Computed values

* HfO2(100) surface in Pca2_1, film thickness 7.9 Å: HSE06@PBE calculated band-gap energy 5.91 eV; vs observed: bulk HfO2 (phase not stated): band gap 5.8 eV (approximate value)